one F atom replacing one O atom in amorphous In-Ga-Zn oxide (In:Ga:Zn atomic ratio 1:3:6), charge -1, as a fluoride ion, with two electrons trapped near it, with F bonded to Zn at 2.00 Å, Zn at 2.15 Å, Zn at 2.32 Å by r2SCAN (remark: a learned potential made the glass; the ion has left its site, so it's more like an interstitial near a neutral vacancy) => harmonic frequency of the defect's highest localized mode with the host clamped 332 cm⁻¹, Bader charge on that F atom -0.81 e
AuCu3-type ScIn3 [Pm-3m], r2SCAN structure by r²SCAN + spin-orbit coupling + Boltzmann transport with a constant mean free path (remark: the same calculation in r2SCAN missed its lab check) => apparent carrier density 1/(e·abs(⟨R<sub>H</sub>⟩)) at 295 K 4.03 ×10²² cm⁻³, Hall mobility at 295 K divided by the mean free path in nm 1.38 cm² V⁻¹ s⁻¹
HfSiO4 [I41/amd], P on Si's site, net spin 1 μB at charge 0 and 0 μB at charge -1 by HSE06 + one-dimensional multiphonon theory (remark: one charge is never the lowest (negative U); it has rearranged away from the named sites; one vibration describes it poorly; other routes probably dominate; depends on where the coupling is taken; such values missed their lab check badly, and real capture can be far faster) => hole capture cross section by direct multiphonon emission at 300 K for the defect in charge state -1 1.9e-20 cm², hole capture cross section by direct multiphonon emission at 150 K for the defect in charge state -1 1.4e-20 cm², hole capture cross section by direct multiphonon emission at 450 K for the defect in charge state -1 5.6e-20 cm², C<sub>p</sub> (300 K, direct multiphonon capture, defect charge q = -1 before capture) 1.2e-13 cm³/s, activation energy of the hole capture cross section near 300 K for charge state -1 0.04 eV
amorphous In-Ga-Zn oxide (In:Ga:Zn = 1:1:4), O atom (bonded to 2 In and 1 Zn at 1.89 to 2.05 Å), defect-free, quenched sample 1 by LAK on r²SCAN geometries (remark: such values missed their lab check; a learned potential made the glass) => ¹⁷O NMR quadrupolar coupling parameter C_Q 4.25 MHz
W (110), bare, reaction [CH3O3S]* + Hf(NMe2)4 → NMe2* + [CH3O3S]Hf(NMe2)3* (Hf(NMe2)4 = tetrakis(dimethylamido)hafnium) at a full inhibitor layer of methanesulfonic acid (bound by MeSO3H → CH3SO3* + ½ H2; 6.1 per nm²), less one molecule per cell,, cell footprint 1.48 nm², gas pressure set to 10 Pa by transition-state theory on r²SCAN+rVV10 (remark: not checked against measurements; a lower path may exist; an unconfirmed saddle; its electronic state is in doubt; with estimated vibrations) => lg(A/s⁻¹) for the forward reaction of the adsorbed reactant, T = 250 °C 8.5, lg(k/s⁻¹) for the reaction starting from the adsorbed state, 250 °C -10.1
product complex for the gas-phase ligand-exchange reaction TiF<sub>4</sub> + Al(C<sub>2</sub>H<sub>5</sub>)<sub>3</sub> → Ti(C<sub>2</sub>H<sub>5</sub>)F<sub>3</sub> + Al(C<sub>2</sub>H<sub>5</sub>)<sub>2</sub>F, in the singlet electronic state by ωB97M-V//ωB97X-D3(BJ) (remark: not checked against measurements) => H − H(separated reactants) at 298 K -148.5 kJ mol⁻¹
the gas-phase reaction Al(CH3CH(CH2)CH3)2(EtCp) → AlH(CH3CH(CH2)CH3)(EtCp) + CH3C(CH2)CH3 by CCSD(T)//PBE0-D3(BJ) (remark: the same calculation in ωB97M-V missed its lab check) => reaction enthalpy Δ<sub>r</sub>H at T = 298 K 100.3 kJ mol⁻¹
Ru(0001), with a quarter layer of O in hcp hollows (2×2), Ru atom (in C8H10O2Ru; bonded to 6 C, and to 2 Ru of the surface) of the adsorbed product of the step Ru(dmbd)(CO)3 → Ru(dmbd)(CO)2* + CO* (dmbd = 2,3-dimethylbutadiene), coverage 0.99 per nm² by r²SCAN+rVV10 (remark: the product may have lower forms) => shortest Ru-C bond distance 1.91 Å, largest bonded Ru–C distance 2.23 Å, shortest bond length Ru-Ru (to the surface) 2.68 Å, longest bond length Ru-Ru (to the surface) 2.69 Å, vertical position with respect to the top non-H surface atom prior to adsorption 1.2 Å
a-In-Ga-Zn-O (In:Ga:Zn = 3:1:1) containing an O_i defect, where, in charge state 0, a peroxide bond joins an O lying 2.08 Å from Ga and 2.11 Å from In to an O lying 2.18, 2.24 and 2.43 Å from three In atoms by HSE06 (relaxed in HSE06) (remark: a learned potential made the glass; not checked against measurements, and a related check on crystals missed; one site in one model) => (0/-2) transition level above the valence band 1.43 eV
oxygen vacancy with incorporated sulfur near the interface between amorphous Al<sub>2</sub>O<sub>3</sub> and the amorphous In<sub>3</sub>GaZn<sub>2</sub>O<sub>8</sub> beneath it, 0.4 Å from interface 1 on the amorphous Al<sub>2</sub>O<sub>3</sub> side by TASK (remark: one site in one model; one charge is only metastable; the same calculation in HSE06 missed its lab check) => (+3/+2) charge transition level above the VBM of amorphous In<sub>3</sub>GaZn<sub>2</sub>O<sub>8</sub> -0.40 eV
Mg and Zr co-doped wurtzite AlN (8.33% and 8.33% of cation sites, respectively), (0001) film, +1% biaxial strain, one Al<sub>40</sub>Mg<sub>4</sub>Zr<sub>4</sub>N<sub>48</sub> SQS, single-domain by LDA (remark: the same calculation in r2SCAN+rVV10 missed its lab check) => piezoelectric modulus d<sub>33</sub>,f of a laterally clamped film along the surface normal 9.17 pm/V
Zr5Sn3S [P63/mcm], r2SCAN structure by PBEsol => ρ₀λ product along a (constant mean free path approximation) 40.8 ×10⁻¹⁶ Ω m², ρ₀λ product along c (constant mean free path approximation) 18.3 ×10⁻¹⁶ Ω m², constant-mean-free-path ρλ (harmonic mean over the three principal axes) 29.0 ×10⁻¹⁶ Ω m²